First-principles data

crystal; space group; case; theory; remark; result
CoGeSi; #194; -; MACE-MPA-0 (machine-learned potential); -; frequency of the lowest Γ-point optical mode (negative values denote imaginary frequencies) -171.2 cm-1
InGaPSb; #47; constrained to the InGaAsSb lattice; LDA (VWN); -; "D(E) averaged from about 0.2 eV below to about 0.2 eV above E_F 0.505 states/eV per atom; average Fermi velocity 6.892 10⁵ m/s"
In2Si2O7; C2/m; at 3 GPa; HSE06+BSE; -; real part of the complex refractive index at 589 nm with excitonic effects 1.904
SmScSi; #139; (100) biaxial strain, ε = +2.4%; PBEsol; -; total magnetic moment per atom 2.0 Bohr magnetons per atom
Fe₄Ni₃Pt₂; #44; -; r2SCAN; -; "D(E) averaged from about 0.2 eV below to about 0.2 eV above E_F 0.731 states/eV per atom; spin polarization ratio near the Fermi energy -62.55 %; largest local spin magnetic moment μ_spin 3.199 Bohr magnetons"
Cu2SnSb; Amm2; -; PET-OMat-S (machine-learned potential); -; E_f 0.1 eV atom⁻¹
MgPb₃S₃Se; #160; -; BLYP; -; hole eff. mass (directional harmonic avg.) 0.234 m_0
C₃₁H₂₇NO; #1; (100) biaxial strain, ε = +1.2%; mTASK; -; computed lowest direct bandgap 2.613 eV
H₄PbNCl₃; #146; -; r2SCAN; -; volume 20 Å³/atom
PbClI; #12; -; vdW-DF2; -; volume 41 Å³/atom
Ge2Sb4SeTe7; Pm; -; GW (G0W0 from HSE06); doubtful; computed energy gap 0.5 eV
Zr₃NbIn₂C₂; #156; -; PBEsol; -; "D(E) averaged from about 0.2 eV below to about 0.2 eV above E_F 0.355 states/eV per atom; Hill-averaged shear modulus G_H 85.30 GPa; Young's modulus (Voigt–Reuss–Hill average) 211.2 GPa; elastic modulus C11 242.8 GPa; elastic modulus C12 62.21 GPa; elastic modulus C13 91.60 GPa"
Fe₃Pt₂; #194; -; rMS-RPBEl; -; "D(E) averaged from about 0.2 eV below to about 0.2 eV above E_F 0.992 states/eV per atom; spin polarization ratio near the Fermi energy -66.63 %; largest local spin magnetic moment μ_spin 3.255 Bohr magnetons"
MgMn₃SeSTe₂; #8; -; r2SCAN; -; volume 28 Å³/atom
CsNaZnS₂; #15; -; r2SCAN+D3(BJ); doubtful: it includes the strain energy of another functional's geometry; E_f -1.3 eV atom⁻¹
Ag₂Zn₃In₃; #155; -; r2SCAN; doubtful; D(E) averaged from about 0.2 eV below to about 0.2 eV above E_F 0.205 states/eV per atom